Calculated properties

When hexagonal Cu1 Si1 (space group P63/mmc) is calculated with PBEsol, the ΔEf is 0.38 eV per atom.
We ran HSE06 on Rh4NiSi2 (space group R-3m) and found that its ΔEf is -0.75 eV per atom.
We ran PET-MAD-S 1.6 (machine-learned potential) on orthorhombic Ir2 Mg1 Si2 (space group Pmmn) and found that its ΔEf is -0.60 eV per atom.
When tetragonal Co1 Fe1 In1 (space group I4mm) is calculated with SevenNet-0 (machine-learned potential) (remark: doubtful: it relaxed to a cell whose proportions differ from the given one's by over 8%), the ΔEf is 0.11 eV per atom.
When orthorhombic Ba2 Lu2 S5 (space group Ima2) is calculated with PET-OMAD-S (machine-learned potential), the ΔEf is -1.95 eV per atom.
When TaMoSi3C5 (space group R3m) is calculated with SevenNet-l3i5 (machine-learned potential), the ΔEf is 0.04 eV per atom.
When orthorhombic C3 Si3 Sn2 (space group Amm2) is calculated with r2SCAN, the ΔEf is 0.80 eV per atom.
When tetragonal Se2 Sn2 Ti1 Zr1 (space group P4mm) is calculated with PET-MAD-S 1.6 (machine-learned potential), the ΔEf is -0.77 eV per atom.